When an In atom (neighbours O at 2.10, 2.11, 2.14 and 2.15 Å; H at 1.86 Å; nearest metal Zn at 3.03 Å; 1.86 Å from the defect) at interstitial H (charge -1; as H on metal; nearest metals In at 1.9 Å, In at 2.3 Å, Ga at 3.2 Å, In at 3.2 Å and In at 3.3 Å) in underdense amorphous InGaZnO$_{4}$ of density 5.53 g/cm³ is calculated with r2SCAN (remark: not checked against measurements; a learned potential made the glass; usually not the lowest form at this charge; without the cell's charged background, about 0.2 eV higher per unit of positive charge; with the core hole its sign may differ), the initial-state In 1s core-level binding energy shift relative to the In average in the defect-free film is -0.54 eV and the initial-state In 1s core-level binding energy shift relative to the same atom in the defect-free structure is -0.27 eV.